Simulation summary

Os4BaSb12 (Im-3, cubic), crystal structure from r2SCAN
functional: HSE06
average carrier speed at the Fermi level: 3.20 ×10⁵ m/s

dissociative ionization of gaseous Mo(CO)2(NH3) to Mo(CO)2⁺ + NH3 + 2e⁻ by electron impact
functional: ωB97M-V//ωB97X-D3(BJ)
remark: not checked against measurements; unsure, as CCSD(T) disagrees; a ground state's spin is unsure
E_th (thermochemical, 0 K): 7.84 eV